With r²SCAN, we obtain for interstitial bromine diffusion in nickel monosilicide (Pnma, #62) (at rest Br takes a site of Si and pushes that atom out) (remark: not checked against measurements; the small cell strains the interstitial, raising its energy; the small cell strains the saddle, raising its energy; reaching this path from the most stable site may cost more) a migration barrier for 3D diffusion without ZPE correction of 2.24 eV and a ZPE-corrected migration barrier for 3D diffusion of 2.24 eV.
Calculations on interstitial hydrogen diffusion in tantalum (P4$_{2}$/mnm, #136) with r2SCAN+rVV10 on rescaled r2SCAN geometries (remark: the same calculation in r2SCAN missed its lab check on activation energies) yield a migration barrier for 3D diffusion without ZPE correction of 0.53 eV and an E$_{m}$ for 3D diffusion (incl. r2SCAN ZPE) of 0.53 eV.